Calculated properties

Task: estimate the HSE06 on r2SCAN geometries result for an In atom (bonded to 6 O; 3.74 Å from the defect) at an O vacancy holding two H (charge 0; as two H on metals; the missing O was bonded to 1 In and 2 Ga; nearest metals Ga at 2.0 Å, In at 2.0 Å, Ga at 2.4 Å, Ga at 3.0 Å and Ga at 3.2 Å) in amorphous oxide of In and Ga in the atomic ratio 1:5 (remark: such values missed their lab check, which had only other elements; a learned potential made the glass; the sign means little, as η is near 1).
Answer: quadrupole coupling C_Q of ¹¹⁵In 235 MHz

Q: What does rev-vdW-DF2 give for the band of the Zn-O stretch of OH bonded to two Zn (one mode per cell) at the reacting site after the step O-AlCl2* + H2O → O-AlCl(OH)* + HCl (earlier: AlCl3 monomer binds at O-H and loses Cl as HCl) on amorphous InGaZnO$_4$ slab bearing 6.9 OH per square nanometer of surface (cell covering 1.2 square nanometres) (remark: not checked against measurements; one small patch, and a learned potential made the glass; the product may have lower forms; less sure, as it couples to atoms that were held)?
A: The infrared intensity (per cell, field normal to the surface) is 0.4 km/mol.